DFT results

According to DFT (PBEsol), F6 Na1 Re1 (001) (Fm-3m) (4.2 Å thin film) has an E<sub>surf</sub> of 0.09 J m-2.

According to DFT (PBEsol), F6 Ru1 Tl1 (11-20) (R-3m) (15.5 Å thin film) has a largest on-site spin moment of 1.705 μB.